At the r²SCAN level, a Ga atom (with a share of the trapped electrons; neighbours O at 1.81, 1.91 and 1.96 Å; nearest metal In at 2.60 Å; 1.54 Å from the defect) at an O vacancy (charge 0; the missing O was bonded to 1 In and 2 Ga; nearest metals Ga at 1.5 Å, In at 1.7 Å, Ga at 2.5 Å, Zn at 3.3 Å and In at 3.4 Å) in a-InGaZnO₄ at a low density of 5.53 g/cm³ (remark: not checked against measurements; a learned potential made the glass; with the core hole its sign may differ) shows an initial-state Ga 1s binding-energy shift (relative to its element's mean in the defect-free film) of -0.26 eV and an initial-state Ga 1s binding-energy shift (relative to the same atom without the defect) of -0.35 eV.